Computed values

- K₂S₂O₅ (P2₁/m): r2SCAN enthalpy of formation -1.7 eV/atom [experiment: formation enthalpy = -1.747 eV/atom (298 K)]
- FeO (C2/c): r²SCAN+U enthalpy of formation -1.4 eV/atom [experiment: FeO (Fm-3m): formation enthalpy = -272 kJ/mol]
- Li₂PdF₄ (C2/m): r2SCAN enthalpy of formation -2.4 eV/atom
- Hf(CN₂)₂ (Pnnm): r²SCAN+rVV10 enthalpy of formation -0.6 eV/atom
- K₃H (P3̄m1): r²SCAN+rVV10 enthalpy of formation -0.1 eV/atom
- Y₄N₂S₃ (R3̄m): r2SCAN enthalpy of formation -2.0 eV/atom
- Bi₄O₇ (Pna2₁): r²SCAN+rVV10 enthalpy of formation -1.3 eV/atom
- Sr₃Tl₂Br₂ (I4/mmm): r²SCAN+rVV10 enthalpy of formation -1.3 eV/atom
- Li₄Ge₂I₇Br (Pm), spin-restricted: r2SCAN enthalpy of formation -0.9 eV/atom
- Pb₄Ta₅Te₂Se₈ (R3m): r²SCAN+rVV10 enthalpy of formation -0.7 eV/atom
- Ba₂Mg₃SiAs₂ (P6₃/mmc): r²SCAN+rVV10 enthalpy of formation -0.9 eV/atom
- ZrBeSi (P6₃/mmc): r2SCAN enthalpy of formation -0.8 eV/atom
- Na₄HgP₂ (R3̄m): r²SCAN+rVV10 enthalpy of formation -0.5 eV/atom
- Li₅Nb₅W₃O₂₄ (R3): r2SCAN enthalpy of formation -2.6 eV/atom
- TlAs (R3̄m): r2SCAN enthalpy of formation 0.0 eV/atom
- BeV₂O₆ (C2): r2SCAN enthalpy of formation -2.6 eV/atom
- Cs₄BaI₆ (I4/mmm): r2SCAN enthalpy of formation -1.8 eV/atom
- anti-CdI2-type Ag₂O: r²SCAN+rVV10 enthalpy of formation -0.1 eV/atom [experiment: Ag2O (Pn-3m): formation enthalpy = -31.05 kJ/mol (298.15 K)]
- PbLaSbO₆ (P312): HSE06 enthalpy of formation -1.9 eV/atom
- CaPd₂Si₂ (I4/mmm): r2SCAN enthalpy of formation -0.8 eV/atom
- tetragonal perovskite RbTaO₃: r2SCAN enthalpy of formation -2.8 eV/atom
- double perovskite Cs₂NaFeCl₆ (Fm3̄m): r²SCAN+rVV10 enthalpy of formation -1.9 eV/atom
- BaMg₂CoH₈ (Pmmm): r2SCAN enthalpy of formation -0.4 eV/atom
- BaMg₂SnGe (P4/nmm): r²SCAN+rVV10 enthalpy of formation -0.6 eV/atom
- SbAs (R3m): r²SCAN+rVV10 enthalpy of formation 0.0 eV/atom
- HfZrSi₂ (Amm2): r²SCAN+rVV10 enthalpy of formation -0.9 eV/atom
- CsKPdSe2 (Pmmn): r²SCAN+rVV10 enthalpy of formation -1.1 eV/atom
- LaAu2Al2 (P4/nmm): r2SCAN enthalpy of formation -0.8 eV/atom
- PdSn₂S₂ (R3̄): r²SCAN+rVV10 enthalpy of formation -0.4 eV/atom
- UO₂F₂ (R3̄m): r²SCAN+rVV10 enthalpy of formation -3.5 eV/atom [experiment: formation enthalpy = -1653.5 kJ/mol (single crystal, 298.15 K, solution calorimetry)]
- CuTe (P3̄m1): r²SCAN+rVV10 enthalpy of formation -0.1 eV/atom [experiment: CuTe (Pmmn): formation enthalpy = -6 kcal/mol (298 K)]
- B2 ScAl (Pm3̄m): r²SCAN+rVV10 enthalpy of formation -0.5 eV/atom